Calculated properties

Calculations on an O atom (bonded to 1 In and 2 Ga; 3.80 Å from the defect) at an O vacancy holding one H (charge -1; as H on metal; the missing O was bonded to 3 In and 1 Zn; nearest metals In at 1.7 Å, Zn at 2.0 Å, In at 2.5 Å, In at 2.7 Å and In at 2.8 Å) in amorphous InGaZnO4 of low density (5.53 g/cm³) with LAK on r2SCAN geometries (remark: such values missed their lab check; a learned potential made the glass; it may ionize in a larger cell; metals trap two of the electrons, and in HSE06 such forms are almost never as stable as charge +1) yield a nuclear quadrupole coupling constant C_Q of ¹⁷O of 5.46 MHz.